Simulation summary

21R-SiC, ε_[0001] = +4.5%, uniaxial by non-SCC DFTB (tight binding) => energy relative to the unstrained cell 16.81 meV/atom, uniaxial stress, positive in tension 2.361 GPa
ordered AlP0.5Sb0.5 (space group P4/mmm) by r²SCAN => density of states within about 0.2 eV of the Fermi level 0.443 states/eV per atom, mean Fermi velocity 6.100 10⁵ m/s